Computed values

When SnSi2Ge3 (P3m1) (uniaxially strained by -0.5% along [0001]) is calculated with LDA (remark: without LO-TO splitting), the highest zone-center phonon frequency is 395 cm-1.
We ran Stillinger-Weber (force field) on a sheet of MoS2 (-0.5% uniaxial strain along a shortest lattice vector) (remark: without LO-TO splitting) and found that its highest zone-center phonon frequency is 505 cm-1.
When the barium silicide Ba2Si (Fm-3m) is calculated with r²SCAN (remark: without LO-TO splitting), the highest zone-center phonon frequency is 164 cm-1.
When ordered W0.5Mo0.5SSe (P-6m2) ((0001)-plane biaxial strain: +1.5%) is calculated with GFN1-xTB (tight binding) (remark: doubtful: it relaxed to a cell whose proportions differ from the given one's by over 8%; without LO-TO splitting), the highest zone-center phonon frequency is 390 cm-1.